DFT results

Within ωB97X-D3(BJ), the ligand-exchange pathway from PtH2F4 + AlH3 to PtH3F3 + AlH2F in the gas phase (remark: a species has a lower, rearranged form) is found to have a reaction entropy at 298 K and 1 bar of 26.1 J/(mol K) and a zero-point contribution to the reaction enthalpy of 1.9 kJ/mol.
the homogeneous gas-phase protolytic reaction between Rh(CH2CHCH2)(CO)2 and CH3OH producing Rh(CH3O)(CO)2 and CH3CHCH2 was studied in ωB97X-D3(BJ), where its reaction entropy at 298 K and 1 bar equals 31.0 J/(mol K).
Within ωB97X-D3(BJ), the gas-phase ligand exchange Rh(EtCp)(CO)2 + AlCl3 → RhCl(CO)2 + Al(EtCp)Cl2 is found to have a reaction entropy at 298 K and 1 bar of 19.6 J/(mol K) and a zero-point contribution to the reaction enthalpy of -0.1 kJ/mol.
the gas-phase abstraction by CH3 from Ni(dmap)2, giving Ni(CH3N(CH3)CHCH(CH3)O)(dmap) and CH4 (dmap: 1-dimethylamino-2-propoxide) was studied in ωB97X-D3(BJ) (ωB97X-V for some structures) (remark: spin-contaminated), where its reaction entropy at 298 K and 1 bar equals 30.7 J/(mol K) and its zero-point contribution to the reaction enthalpy equals -2.3 kJ/mol.
the homogeneous gas-phase protolytic reaction between WBr5 and H2O2 producing W(OOH)Br4 and HBr was studied in ωB97X-D3(BJ), where its reaction entropy at 298 K and 1 bar equals -19.3 J/(mol K) and its zero-point contribution to the reaction enthalpy equals -8.4 kJ/mol.
the gas-phase insertion InF3 + GeH2 → In(GeH2F)F2 was studied in ωB97X-D3(BJ), where its reaction entropy at 298 K and 1 bar equals -140.5 J/(mol K) and its zero-point contribution to the reaction enthalpy equals 15.3 kJ/mol.
the ligand-exchange pathway from SiH2ICH2CH3 + Zn(C2H5)2 to SiH2(CH2CH3)2 + Zn(C2H5)I in the gas phase was studied in ωB97X-D3(BJ), where its reaction entropy at 298 K and 1 bar equals -18.2 J/(mol K) and its zero-point contribution to the reaction enthalpy equals 3.3 kJ/mol.
Within ωB97X-D3(BJ), the gas-phase protolysis of the Ru–Cp bond in Ru(C2H5)Cp(CO)2 by CH3CH2OH, giving Ru(CH3CH2O)(C2H5)(CO)2 + CpH is found to have a reaction entropy at 298 K and 1 bar of 17.7 J/(mol K) and a zero-point contribution to the reaction enthalpy of -4.6 kJ/mol.
Within ωB97X-D3(BJ), the gas-phase abstraction Cu(P(CH3)3)Cp + O → Cu(P(CH2)(CH3)2)Cp + OH is found to have a reaction entropy at 298 K and 1 bar of 37.8 J/(mol K) and a zero-point contribution to the reaction enthalpy of -14.9 kJ/mol.
the gas-phase insertion pathway from Nb(CH3)3Cl2 + SiF2 to Nb(SiF2CH3)(CH3)2Cl2 was studied in ωB97X-D3(BJ), where its reaction entropy at 298 K and 1 bar equals -180.9 J/(mol K) and its zero-point contribution to the reaction enthalpy equals 13.1 kJ/mol.
the ligand-exchange pathway from MoO2I2 + Al(C2H5)3 to MoO2(C2H5)I + Al(C2H5)2I in the gas phase was studied in ωB97X-D3(BJ), where its reaction entropy at 298 K and 1 bar equals 11.6 J/(mol K) and its zero-point contribution to the reaction enthalpy equals 1.9 kJ/mol.
the gas-phase ligand exchange Ta(CH3)2Cl3 + Al(CH3)3 → Ta(CH3)3Cl2 + Al(CH3)2Cl was studied in ωB97X-D3(BJ), where its reaction entropy at 298 K and 1 bar equals 2.5 J/(mol K) and its zero-point contribution to the reaction enthalpy equals -0.1 kJ/mol.
the gas-phase oxidative addition NbCp(CO)3 + HI → NbHCpI(CO)3 was studied in ωB97X-D3(BJ), where its reaction entropy at 298 K and 1 bar equals -154.6 J/(mol K) and its zero-point contribution to the reaction enthalpy equals 9.0 kJ/mol.
gas-phase H2S activation by Ru(CO)3 through oxidative addition to yield RuH(SH)(CO)3 was studied in ωB97X-D3(BJ), where its reaction entropy at 298 K and 1 bar equals -156.3 J/(mol K) and its zero-point contribution to the reaction enthalpy equals 10.8 kJ/mol.
Within ωB97X-D3(BJ), the gas-phase abstraction Rh(MeCp)(chd) + O → Rh(cyclo[CH2CHCHCHCHCH])(MeCp) + OH (chd: 1,3-cyclohexadiene) is found to have a reaction entropy at 298 K and 1 bar of 37.2 J/(mol K) and a zero-point contribution to the reaction enthalpy of -13.5 kJ/mol.
the gas-phase reaction HfCp2Cl2 + cyclo[CH2SiH2CH2SiH2] → Hf(CH2SiH2CH2SiH2(cyclo[CHCHCHCHCH]))CpCl2 (second reactant: a molecular model of a carbosilane ring of two Si; surface modeled: a low-k organosilicate) was studied in ωB97X-D3(BJ), where its reaction entropy at 298 K and 1 bar equals -153.3 J/(mol K) and its zero-point contribution to the reaction enthalpy equals -1.0 kJ/mol.
the gas-phase abstraction Cu(CH3NC(CH3)NCH3) + O → Cu(CH3NC(CH3)NCH2) + OH (Me-amd: N,N'-dimethylacetamidinate) was studied in ωB97X-D3(BJ), where its reaction entropy at 298 K and 1 bar equals 12.8 J/(mol K) and its zero-point contribution to the reaction enthalpy equals -9.6 kJ/mol.
the gas-phase ligand exchange NiHCl + BH3 → NiH2 + BH2Cl was studied in ωB97X-D3(BJ) (remark: a ground state's spin is unsure), where its reaction entropy at 298 K and 1 bar equals 1.9 J/(mol K) and its zero-point contribution to the reaction enthalpy equals -3.7 kJ/mol.
the silylation channel of the gas-phase IrCl(CO)3 + SiHCl3 reaction leading to Ir(SiCl3)(CO)3 + HCl was studied in ωB97X-D3(BJ), where its reaction entropy at 298 K and 1 bar equals -21.3 J/(mol K) and its zero-point contribution to the reaction enthalpy equals -7.1 kJ/mol.
Within ωB97X-D3(BJ), the silylation channel of the gas-phase BBr3 + Si2Cl6 reaction leading to BBr2SiCl3 + SiBrCl3 is found to have a reaction entropy at 298 K and 1 bar of 17.5 J/(mol K) and a zero-point contribution to the reaction enthalpy of 0.5 kJ/mol.
Within ωB97X-D3(BJ), the gas-phase abstraction Rh(EtCp)(cod) + OH → Rh(cyclo[C(CHCH3)CHCHCHCH])(cod) + H2O (cod: 1,5-cyclooctadiene) is found to have a reaction entropy at 298 K and 1 bar of 18.1 J/(mol K) and a zero-point contribution to the reaction enthalpy of -4.8 kJ/mol.
Within ωB97X-D3(BJ), the gas-phase ligand exchange SiF4 + BBr3 → SiBrF3 + BBr2F is found to have a reaction entropy at 298 K and 1 bar of 22.3 J/(mol K) and a zero-point contribution to the reaction enthalpy of 0.5 kJ/mol.
Within ωB97X-D3(BJ), the gas-phase protolysis MoO2Cl2 + CH3C(O)OH → MoO2(CH3C(O)O)Cl + HCl is found to have a reaction entropy at 298 K and 1 bar of -27.1 J/(mol K) and a zero-point contribution to the reaction enthalpy of -12.0 kJ/mol.
the gas-phase protolysis Ru(dmpd)2 + HI → Ru(dmpd)I + Hdmpd (Hdmpd: 2,4-dimethyl-1,3-pentadiene, dmpd: 2,4-dimethylpentadienyl) was studied in ωB97X-D3(BJ), where its reaction entropy at 298 K and 1 bar equals 97.4 J/(mol K) and its zero-point contribution to the reaction enthalpy equals 6.4 kJ/mol.